crystal  symmetry  functional  theoretical energy gap [eV]  experiment
orthorhombic Cu2ThTi2O7  Cmcm, #63  HSE06 hybrid DFT  2.20  -
cubic Zr3Pd3Sb4  I-43d, #220  HSE06 hybrid DFT  0.83  -
orthorhombic BaNiO2  Cmcm, #63  HSE06 hybrid DFT  2.62  -
cubic Bi4Ge3O12  I-43d, #220  HSE06 hybrid DFT  4.96  band gap = 4.1 eV (eulytite, 298 K, approximate)